formula; space group; method; remark; formation enthalpy [eV per atom]
In2Se4Te4Zn5; No. 5; DFT (LDA); doubtful: it includes the strain energy of another functional's geometry; -0.38
Cd8TeSe4S3; Cm; DFT-PBEsol; -; -0.54
As2STe2; No. 166; r2SCAN+D3(BJ); -; -0.06
Mo2Nb3Ta3; No. 166; DFT-HSE06; -; -0.04
CuPdSn; No. 139; DFT-HSE06; doubtful: it includes the strain energy of another functional's geometry; -0.37
Ga2MgSe2Te2; No. 5; DFT-HSE06; -; -0.76
AlB10Ta4; No. 191; r2SCAN+SOC; -; -0.55
Al8AsP3Sb4; No. 5; DFT-HSE06; -; -0.46
Y6Si2CI6; C2/m; SCAN+rVV10; doubtful: it includes the strain energy of another functional's geometry; -1.41
dicalcium manganate; No. 55; DFT-r2SCAN; -; -2.77
Ta2Mo3; P4/mmm; DFT (LDA); doubtful: it includes the strain energy of another functional's geometry; -0.16
Co2P2Ti; No. 164; BEEF-vdW; doubtful: it includes the strain energy of another functional's geometry; -0.78